Calculated properties

Y3Ti3Al2C2 [Cmm2], In substituting for Al (12-fold site), 1 in 6
functional: PBE
density of states within about 0.4 eV of the Fermi level: 0.678 states/eV per atom

Ba4SeS7 [P1]
functional: LDA
hole mass (harmonic mean over directions): 1.296 m_e
shear modulus (Hill average): 13.36 GPa
Young's modulus (Hill average): 36.43 GPa
highest zone-centre vibration of the computed cell: 465.1 cm⁻¹
energy of mixing from BaSe2 and BaS2 in the C2/c structure: 5.810 meV/atom
Poisson's ratio (Hill average): 0.363